Computed values

formula & case & functional & remark & ¹⁷O quadrupolar coupling constant C_Q [MHz] \\
\hline
amorphous InGaZnO4 & O atom (bonded to 1 In, 1 Ga and 1 Zn; to 2 In and 1 Ga without the defect; 3.28 Å from the defect) at an O vacancy holding one H (charge -1; as H on metal; the missing O was bonded to 1 In and 3 Zn; nearest metals Zn at 1.7 Å, Zn at 1.9 Å, Zn at 2.6 Å, In at 3.1 Å and Ga at 3.3 Å) & LAK on r2SCAN geometries & such values missed their lab check; a learned potential made the glass; metals trap two of the electrons, and in HSE06 such forms are almost never as stable as charge +1 & -3.50 \\